First-principles data

Q: What does HSE06 on r2SCAN geometries give for an In atom (neighbours O at 2.08, 2.08, 2.10 and 2.24 Å; nearest metal Zn at 3.18 Å; 1.9 Å from the defect) with the most spin in its sphere at an O vacancy (charge +1; the missing O was bonded to 3 In; nearest metals In at 1.9 Å, In at 2.1 Å, In at 2.2 Å, Zn at 3.5 Å and Zn at 3.6 Å) in amorphous In-Zn oxide (In:Zn = 2:1) (remark: not checked against measurements; a learned potential made the glass; the structure isn't a minimum in HSE06; it may ionize in a larger cell; this method's Ga and In couplings were 30 to 70% too small in two measured radicals; the isotropic part lacks core polarization; this form is never the stable one in HSE06)?
A: The isotropic hyperfine interaction with the indium-115 nucleus is 2163 MHz, the weakest principal hyperfine coupling to the indium-115 nucleus is 2096 MHz, the ¹¹⁵In hyperfine coupling tensor principal component (intermediate in magnitude) is 2101 MHz and the largest-magnitude principal value of the ¹¹⁵In hyperfine tensor is 2293 MHz.

Task: estimate the HSE06 on r2SCAN geometries result for an In atom (neighbours O at 2.10, 2.17, 2.20, 2.20 and 2.48 Å; nearest metal Ga at 2.93 Å; 1.89 Å from the defect) at an O vacancy (charge +1; the missing O was bonded to 2 In and 1 Ga; nearest metals Ga at 1.7 Å, In at 1.9 Å, In at 2.4 Å, Zn at 3.2 Å and Zn at 3.3 Å) in InGaZnO4 quenched into the amorphous state at 3 K ps⁻¹ (remark: not checked against measurements; a learned potential made the glass; this method's Ga and In couplings were 30 to 70% too small in two measured radicals; the isotropic part lacks core polarization; this form is never the stable one in HSE06).
Answer: isotropic hyperfine interaction with the indium-115 nucleus 1141 MHz, weakest principal hyperfine coupling to the indium-115 nucleus 1078 MHz, ¹¹⁵In hyperfine coupling tensor principal component (intermediate in magnitude) 1081 MHz and largest-magnitude principal value of the ¹¹⁵In hyperfine tensor 1263 MHz